formula & system & functional & remark & mean Born effective charge of Li along a [e] & mean Born effective charge of Li along b [e] & mean Born effective charge of Li along c [e] & mean Born effective charge of Zr along a [e] & mean Born effective charge of Zr along b [e] & mean Born effective charge of Zr along c [e] \\
\hline
perovskite BaZrO3 with 1 Bi for Ba and 1 Li for Ba in 8 formula units & lowest arrangement found, stress-free, space group P4mm, pseudocubic axes a ≤ b ≤ c & PBEsol on r2SCAN+rVV10 geometries & not checked against measurements & 1.18 & 1.18 & 0.99 & 5.85 & 5.85 & 6.04 \\